(210) MnCo surface (Pm-3m, cubic)
functional: r2SCAN
WF: 4.04 eV

Sr3Hf–amorphous ZrO2 interface
functional: r2SCAN with HSE06 band edges
remark: a learned potential made the glass; doubtful
hole Schottky barrier: 4.36 eV